First-principles data

clean Cu$_{2}$O(111) surface, ordered monolayer of the carboxylic acid C7H5F9O2 (R-COOH → RCOO* + H*, R = 1H,1H,2H,2H-perfluorohexyl, H* on a surface anion), packing density 2.15 molecules/nm², 2 per supercell by BEEF-vdW on rev-vdW-DF2 geometries (remark: this kind of calculation missed its lab check; such changes were mostly too negative; a non-stoichiometric surface may be more stable; protons moved, so the layer isn't quite the equation's product; includes a rearrangement of the surface) → Φ$_{coated}$ − Φ$_{uncoated}$ (step in E$_{vac}$ at zero band bending) -0.36 eV
I in place of one Si atom 5.3 Å below the Si-terminated ZrSi2(021) surface, axes c < a < b by RPBE on rescaled rev-vdW-DF2 geometries (remark: the same calculation in rev-vdW-DF2 missed its lab check on pure metals) → I-for-Si substitutional energy with μ(I) = E(HI, gas) − ½E(H$_{2}$, gas) and μ(Si) = E(solid Si) per atom 2.61 eV
t-ZrO$_{2}$ (001) slab in vacuum (P42/nmc, 8 cation layers), hkl for a 3.6 × 3.6 × 5.2 Å cell, adsorbate-free, in-plane cell optimized, areas quoted as cleaved by r2SCAN+rVV10 (remark: not checked against measurements; the film left that phase as it relaxed, and what it became depends on the search) → effective coordination number (ECN) in cation layer 1 from the surface, top and bottom averaged 5.1, effective coordination number (ECN) in cation layer 2 from the surface, top and bottom averaged 6.2, effective coordination number (ECN) in cation layer 3 from the surface, top and bottom averaged 6.6, effective coordination number (ECN) in cation layer 4 from the surface, top and bottom averaged 6.6
the gas-phase dissociative ionization e⁻ + TeHEt → TeH⁺ + C2H5 + 2 e⁻ by B2GP-PLYP-D3(BJ)//ωB97X-D3(BJ) (remark: not checked against measurements) → thermochemical reaction threshold ΔE(0 K) 11.07 eV